wurtzite aluminum nitride (P63mc, No. 186), complex of substitutional S on the N site and substitutional Ga on the Al site, charge 0, spin 1/2, about Cs symmetry, nucleus: N with 4 Al at 1.86 to 1.90 Å, 3.21 Å from the atom with the most spin; PBEsol on HSE06 geometries; isotropic ¹⁴N hfcc: 22.4 MHz; axial part b of the ¹⁴N hyperfine interaction (A∥ = a_iso + 2b): 1.29 MHz; quadrupolar coupling constant C_Q for nitrogen-14: -0.08 MHz; net unpaired spin inside the atomic Voronoi polyhedron: 0.040 electrons
cubic boron nitride, complex of substitutional Si on the B site and substitutional O on the N site, charge +1, spin 1/2, about Cs symmetry, nucleus: N with 3 B at 1.56 to 1.57 Å and 1 Si at 1.69 Å, 3.09 Å from the atom with the most spin, mean of 2 alike; DD-PBE0 on HSE06 geometries (remark: this charge is never the stable one); isotropic ¹⁴N hfcc: 6.26 MHz; axial part b of the ¹⁴N hyperfine interaction (A∥ = a_iso + 2b): 1.10 MHz; quadrupolar coupling constant C_Q for nitrogen-14: -0.64 MHz; net unpaired spin inside the atomic Voronoi polyhedron: 0.022 electrons
β-silicon nitride, substitutional Pd on the Si site, charge 0, spin 1, about C1 symmetry, nucleus: N with 2 Si at 1.69 Å and 1 Pd at 1.95 Å, 1.95 Å from the atom with the most spin; DD-PBE0 on HSE06 geometries (remark: the ground state is unsure); isotropic ¹⁴N hfcc: 5.91 MHz; axial part b of the ¹⁴N hyperfine interaction (A∥ = a_iso + 2b): 5.13 MHz; net unpaired spin inside the atomic Voronoi polyhedron: 0.184 electrons
α-gallium nitride, substitutional Pd on the Ga site, charge -1, spin 1, about Cs symmetry, nucleus: N with 3 Ga at 1.91 Å and 1 Pd at 2.14 Å, 2.14 Å from the atom with the most spin; PBEsol on HSE06 geometries; isotropic ¹⁴N hfcc: 14.7 MHz; axial part b of the ¹⁴N hyperfine interaction (A∥ = a_iso + 2b): 4.95 MHz; quadrupolar coupling constant C_Q for nitrogen-14: 0.47 MHz; net unpaired spin inside the atomic Voronoi polyhedron: 0.228 electrons